Co3Ga4 in I-4m2, temperature: 1600 by PET-OMat, by heating in classical dynamics → first structural phase transition temperature (change in average-structure symmetry, MD with a universal MLIP) 250 K
PbLu5Y6O18 in Pm, temperature: 1600 by PET-MAD, by heating in classical dynamics → first structural phase transition temperature (change in average-structure symmetry, MD with a universal MLIP) 250 K